formula; symmetry; functional; remark; ω_max(Γ) [cm⁻¹]
SbAsBi6; R3m; BLYP+D3(BJ)+SOC; without LO-TO splitting; 148